First-principles data

Crystal; Symmetry; Functional; Result
Pd(AsF6)Cl; P1; r2SCAN+rVV10; formation energy per atom -1.81 eV per atom
Ta₃W₂Mo₃; Immm; DFT (r2SCAN); "tantalum 5d occupation number per atom 3.9; tantalum 5d band centre (filled states only, Fermi level at zero) -2.22 eV; tungsten 5d occupation number per atom 4.9; tungsten 5d band centre (filled states only, Fermi level at zero) -2.54 eV; molybdenum 4d occupation number per atom 5.3; molybdenum 4d band centre (filled states only, Fermi level at zero) -2.15 eV"